{"formula": "one Ni atom adsorbed on the Al(111) slab with an applied equibiaxial tensile strain of 1.5%", "xc": "transition-state theory on r²SCAN+rVV10", "remark": "not checked against measurements; the prefactor is assumed, and may be tenfold off", "single-path rate of place exchange between adatom and surface atom at 25 °C [s⁻¹]": 1e+11}